With r2SCAN+SOC, we obtain for a neutral Ga-on-Mg antisite in Mg2AgGa8 [P4/mmm] (33-atom cell, from the pure elements) (remark: doubtful: it includes the strain energy of another functional's geometry) a defect formation enthalpy ΔH_f of 0.78 eV.
Calculations on the neutral Rh_Hf defect in Co1 Hf1 Rh2 [P4/mmm] (32-site supercell, all Δμ = 0 relative to the elemental phases) with PBEsol (remark: doubtful: it relaxed to a cell whose proportions differ from the given one's by over 8%) yield a defect formation enthalpy ΔH_f of 2.70 eV.
Calculations on the neutral As_In defect (site 5 of 6) in As3 Ga1 In6 P4 [Cm] (42-site supercell, all Δμ = 0 relative to the elemental phases) with HSE06 (remark: doubtful: it includes the strain energy of another functional's geometry) yield a defect formation enthalpy ΔH_f of 2.16 eV.
With r2SCAN, we obtain for the neutral Y_In defect (site 2 of 2) in Br6 In2 K1 Y1 [R3] (30-site supercell, all Δμ = 0 relative to the elemental phases) a defect formation enthalpy ΔH_f of -0.21 eV.
Calculations on the neutral Ga_P defect (site 2 of 4) in Al1 Ga3 N2 P2 [P1] (32-site supercell, all Δμ = 0 relative to the elemental phases) with PET-MAD-S 1.6 (machine-learned potential) yield a defect formation enthalpy ΔH_f of 3.30 eV.
With vdW-DF3-opt2, we obtain for a neutral B interstitial in La2RhGe [Amm2] (24-atom cell, from the pure elements) (remark: doubtful: it includes the strain energy of another functional's geometry) a defect formation enthalpy ΔH_f of 0.15 eV.
Calculations on a neutral Ta vacancy in Ta2V3W [R-3m] (24-atom cell, from the pure elements) with PBEsol yield a defect formation enthalpy ΔH_f of 6.64 eV.
With HSE06, we obtain for a neutral W vacancy (next to 2 Mo and 6 Ta) in Ta5W6Mo [Immm] (24-atom cell, from the pure elements) (remark: doubtful: it includes the strain energy of another functional's geometry) a defect formation enthalpy ΔH_f of 3.86 eV.
With PBEsol, we obtain for the neutral Ga_Pt defect in Ga2 Pt3 Sr1 [P6/mmm] (36-site supercell, all Δμ = 0 relative to the elemental phases) a defect formation enthalpy ΔH_f of 1.39 eV.
With r2SCAN+D3(BJ)-ATM, we obtain for the neutral Nb_As defect (next to 6 Nb) in As3 Nb7 P5 Ta1 [C2] (32-site supercell, all Δμ = 0 relative to the elemental phases) a defect formation enthalpy ΔH_f of 4.54 eV.
With HSE06, we obtain for neutral vanadium on the aluminum site in Al1 O4 V1 Zn1 [Imma] (28-site supercell, all Δμ = 0 relative to the elemental phases) (remark: doubtful: it includes the strain energy of another functional's geometry) a defect formation enthalpy ΔH_f of 1.01 eV.
Calculations on the neutral V_Al defect in Al1 N6 Sc3 Y2 [C2] (48-site supercell, all Δμ = 0 relative to the elemental phases) with HSE06 (remark: doubtful: it includes the strain energy of another functional's geometry) yield a defect formation enthalpy ΔH_f of 8.02 eV.
Calculations on the neutral V_Sn defect (site 1 of 2) in Cd1 Pb1 Sn2 Te4 [P2/m] (32-site supercell, all Δμ = 0 relative to the elemental phases) with r2SCAN+rVV10+SOC (remark: doubtful: it includes the strain energy of another functional's geometry) yield a defect formation enthalpy ΔH_f of 0.81 eV.
Calculations on the neutral V_Cu defect in As2 Ba1 Cu1 Mg1 [I-4m2] (25-site supercell, all Δμ = 0 relative to the elemental phases) with MACE-MPA-0 (machine-learned potential) yield a defect formation enthalpy ΔH_f of 1.03 eV.
Calculations on a neutral Ti-on-Sr antisite (site 2 of 4) in Ba3Sr5Ti8O24 [P4/mmm] (40-atom cell, from the pure elements) with PBEsol (remark: doubtful: the cell's symmetry or starting geometry may have kept it from a lower structure) yield a defect formation enthalpy ΔH_f of 4.65 eV.
With rVV10, we obtain for the neutral V_Se defect (site 3 of 3) in Pt3 S2 Se3 Te1 [P3m1] (36-site supercell, all Δμ = 0 relative to the elemental phases) a defect formation enthalpy ΔH_f of 1.67 eV.